Q: What does ωB97X-D3(BJ) give for gaseous Hf(NMe2)3(O2CH)⁻ (doublet, anion of: tris(dimethylamido)(formato)hafnium) (remark: the ion is at best metastable)?
A: The shortest center-to-ligand Hf-N distance is 2.081 Å, the maximum Hf–N distance (central atom to ligand) is 2.109 Å, the shortest center-to-ligand Hf-O distance is 2.096 Å, the maximum Hf–O distance (central atom to ligand) is 2.115 Å, the minimum N-Hf-N angle is 94 ° and the max. bond angle N-Hf-N is 107 °.